Computed values

Q: What does r2SCAN meta-GGA give for LaNi12B6 in Cmc21?
A: The free-carrier plasma frequency is 2.31 eV, the root-mean-square Fermi velocity is 2.19 ×10⁵ m/s, the ρ0 × λ is 22.1 ×10⁻¹⁶ Ω m², the minimum plasma energy ħω_p is 1.49 eV, the largest principal value of ωp is 2.98 eV and the resistivity × MFP along the best axis is 14.8 ×10⁻¹⁶ Ω m².

Q: What does r2SCAN meta-GGA give for Rb₃Mg₂PaO₆ in C2/m?
A: The electron effective mass m* is 12.00 m0.

Q: What does HSE06 hybrid DFT give for TaSiSe in P4/nmm?
A: The computed band gap in the presence of spin-orbit coupling is 0.00 eV.

Q: What does HSE06 hybrid DFT give for Au₄In₂Ge in P1̄?
A: The computed bandgap energy is 0.00 eV.

Q: What does r2SCAN meta-GGA give for CaMg₂Au₂Zn₂ in R3̄m?
A: The optical dielectric constant (real part, 633 nm) is -14 and the imaginary permittivity ε″ at 633 nm is 7.4.

Task: estimate the r2SCAN meta-GGA result for PdSO₄ in P4₂/m.
Answer: 4d orbital population per Pd atom (occupied states) 8.6, centroid of the occupied Pd 4d PDOS (E_VBM = 0) -1.43 eV, 3p orbital population per S atom (occupied states) 1.2, centroid of the occupied S 3p PDOS (E_VBM = 0) -7.59 eV, 2p orbital population per O atom (occupied states) 4.8 and centroid of the occupied O 2p PDOS (E_VBM = 0) -4.44 eV

Q: What does r2SCAN+rVV10 give for C₆H₄N₂O₇ in P2₁?
A: The K0 is 21 GPa.

Task: estimate the r2SCAN+rVV10 result for C5H7Cl4N2Sb in P21/c.
Answer: energy above the convex hull 129 meV per atom, cohesive energy 4.25 eV per atom, D_calc 2.26 g/cm³ and heat of formation with spin-orbit effects included -0.433 eV per atom

Q: What does r2SCAN meta-GGA give for Y2MoO3(SeO3)3 in P-1?
A: The electron effective mass m* is 8.90 m0.

Task: estimate the r2SCAN meta-GGA result for Ce6Pd6P17 in I-43m.
Answer: 3p orbital population per P atom (occupied states) 3.5 and barycentre of the filled part of the P 3p band referenced to the Fermi energy -4.16 eV

Q: What does r2SCAN meta-GGA give for Y2CuAuAl6 in P4mm?
A: The Vzz at the Cu nucleus is 0.02 ×10²¹ V/m².

Task: estimate the r2SCAN meta-GGA result for Ba3Sr2 in R-3m.
Answer: worst-axis resistivity scaling figure of merit ρ0 × λ 489 ×10⁻¹⁶ Ω m²

Task: estimate the r2SCAN meta-GGA result for Y₂Au₃Si in Pmm2.
Answer: Au–Si nearest-neighbor distance 2.48 angstrom, nearest-neighbour Au–Au distance 2.73 angstrom and Y–Au nearest-neighbor distance 3.04 angstrom

Task: estimate the r2SCAN shifted to the HSE06 gap result for Ca₂Mg(BO₃)₂ in R3̄m.
Answer: refractive index at 589 nm (E ⊥ c) 1.77 and refractive index for 589 nm light polarised parallel to the c-axis 1.68

Task: estimate the HSE06 hybrid DFT result for Ac3Ta2O2N5 in I4/mmm.
Answer: computed Eg (direct) 1.50 eV, computed band gap in the presence of spin-orbit coupling 1.26 eV and computed minimum vertical band gap in the presence of SOC 1.33 eV

Q: What does r2SCAN meta-GGA give for SrAg₂Zn₄ in I4/mmm?
A: The R(450 nm) is 60 %, the R(550 nm) is 53 %, the R(633 nm) is 57 % and the R(650 nm) is 60 %.

Q: What does r2SCAN meta-GGA give for Pr₂Fe₂O₃S₂ in I4/mmm?
A: The energy separation to the next valence band of the same spin is 0.16 eV.

Q: What does r2SCAN shifted to the HSE06 gap give for Cs₂Cd(SeO₃)₂ in R3̄m?
A: The absorption threshold for vertical transitions at α = 1 μm⁻¹ is 5.76 eV, the computed energy difference ΔE (absorption onset minus band gap) is 0.44 eV, the absorption threshold for vertical transitions at α = 10 μm⁻¹ is 5.85 eV, the direct absorption coefficient at 589 nm is 0.00 per μm and the ideal PCE at 0.5 μm absorber thickness (direct transitions only) is 0.0 %.

Task: estimate the r2SCAN+rVV10 result for TlVCl₆ in R3̄.
Answer: Vzz at the Cl nucleus 10.6 ×10²¹ V/m², (Vxx − Vyy)/Vzz at the Cl site 0.18, magnitude of e²qQ/h at the Cl site 21.0 MHz and Cl NQR frequency ν_NQR (highest line) 10.6 MHz

Q: What does r2SCAN meta-GGA give for FeAl₂ in Fddd?
A: The B/G ratio is 1.41, the compressional wave velocity is 7.05 km s⁻¹, the transverse acoustic velocity is 4.26 km s⁻¹, the average speed of sound is 4.71 km s⁻¹, the Debye temperature (ΘD) is 595 K and the lower limit of lattice thermal conductivity is 1.6 W/m·K.

Q: What does r2SCAN+rVV10 give for C₁₂H₁₄Cl₄N₄O₂Pt in P1̄?
A: The shear modulus G is 7.1 GPa, the Young's modulus (Y) is 18.9 GPa, the Poisson's ratio is 0.34, the D_calc is 2.43 g/cm³, the bulk modulus of elasticity is 15.9 GPa and the elastic anisotropy (universal index) is 11.

Q: What does r2SCAN+rVV10 give for CaMg(HAsO₄)₂·2H₂O in P1̄?
A: The 2p orbital population per O atom (occupied states) is 5.1 and the centroid of the occupied O 2p PDOS (E_VBM = 0) is -2.29 eV.

Task: estimate the r2SCAN+rVV10 result for recoil-free γ-ray resonance absorption by antimony-121 in Ca₃Al₂Sb₄ in Pnnm.
Answer: mean IS (vs. InSb) 1.22 mm/s

Task: estimate the r2SCAN+rVV10 result for Sr3IBr5 in Cmmm.
Answer: 5p orbital population per I atom (occupied states) 5.8, centroid of the occupied I 5p PDOS (E_VBM = 0) -0.66 eV, 4p orbital population per Br atom (occupied states) 5.8 and centroid of the occupied Br 4p PDOS (E_VBM = 0) -1.51 eV

Q: What does r2SCAN+rVV10 give for Sr₂RhIr in Cm?
A: The 4d orbital population per Rh atom (occupied states) is 8.4, the barycentre of the filled part of the Rh 4d band referenced to the Fermi energy is -2.67 eV, the 5d orbital population per Ir atom (occupied states) is 8.2 and the barycentre of the filled part of the Ir 5d band referenced to the Fermi energy is -2.56 eV.

Task: estimate the r2SCAN+rVV10 result for CsTlGa₂Br₈ in R3̄.
Answer: average Bader volume of Cs 39.2 Å^3, average Bader volume of Tl 33.6 Å^3, average Bader volume of Ga 12.7 Å^3 and average Bader volume of Br 40.1 Å^3

Q: What does r2SCAN meta-GGA give for YMg₁₄Zr in P6̄m2?
A: The Y 4d contribution to N(EF) in states per eV per Y atom is 2.03 and the Zr 4d contribution to N(EF) in states per eV per Zr atom is 1.96.

Task: estimate the r2SCAN meta-GGA result for Ca₃CuSi₃ in C2/m.
Answer: single-crystal elastic constant C46 4.2 GPa

Task: estimate the r2SCAN meta-GGA result for Ba₄Pt₂Ga₃ in C2/m.
Answer: 4p orbital population per Ga atom (occupied states) 2.6 and barycentre of the filled part of the Ga 4p band referenced to the Fermi energy -2.34 eV

Q: What does r2SCAN meta-GGA give for MgZr₂Rh₃ in P4/mmm?
A: The λ at the reflectance dip is 500 nm and the reflectivity at the dip is 40 %.

Q: What does r2SCAN meta-GGA give for Ag2In5 in I4/mmm?
A: The mean Bader charge on silver atoms is -0.18 e and the mean Bader charge on indium atoms is 0.07 e.

Task: estimate the r2SCAN meta-GGA result for Hf₅MoZn₄ in P4/mmm.
Answer: single-crystal elastic constant C11 189 GPa, single-crystal elastic constant C12 108 GPa, single-crystal elastic constant C13 100 GPa, single-crystal elastic constant C33 172 GPa, single-crystal elastic constant C44 77.7 GPa and single-crystal elastic constant C66 82.7 GPa